DFT results

Compound; Space group; Case; Method; Remark; Result
Zr2Pt3S3Se7; P3m1; -; rev-vdW-DF2; -; formation energy -0.82 eV per atom
Al3N2As; Cmc21; +1.5% biaxial strain in the (001) plane; GLLB-SC; -; mean electron effective mass 0.38 electron masses
ScIn3C3; P63/mmc; on the lattice of ScGa3C3; SCAN+rVV10; -; hole mass (harmonic mean over directions) 0.273 m_e
Ge6PbTe8; R-3; -; r²SCAN+rVV10; -; formation energy 0.00 eV per atom
KCuC2N2; R-3m; -; TASK; -; mean electron effective mass 1.20 electron masses
CdHgZn2S4; I-42m; +2% uniaxial strain along [001], other dimensions held; DFT-PBEsol; -; "energy relative to the unstrained cell 2.299 meV/atom; uniaxial stress, positive in tension 1.820 GPa"
In6AlGaAs8; Amm2; on the lattice of In6AlGaSb8; DFT-r2SCAN; -; "mean distance to the nearest neighbour 2.731 Å; mean distance from the As site to its 4 nearest neighbours 2.797 Å"
Fe6GaGe; P4/mmm; -1.5% biaxial strain in the (001) plane; r²SCAN+SOC; -; "density of states within about 0.2 eV of the Fermi level 0.417 states/eV per atom; largest spin moment on one atom 2.527 μB; largest orbital moment on one atom, in size 0.048 μB"
Hf2ZrTiO8; C2/m; +0.5% biaxial strain in the (001) plane; DFT-r2SCAN; -; theoretical band gap 2.92 eV
BS; Fmm2; on the lattice of BSe; rev-vdW-DF2; -; "reflectance at 589 nm 21.41 %; refractive index at 589 nm 2.722; extinction coefficient at 589 nm 0.000; refractive index at 193 nm 2.350; extinction coefficient at 193 nm 2.475"
Pb6SiGeO2; P4/mmm; -; DFT-HSE06; -; theoretical band gap 0.00 eV
HfNbZn6; P4/mmm; -; r²SCAN-L; doubtful: it includes the strain energy of another functional's geometry; formation energy -0.18 eV per atom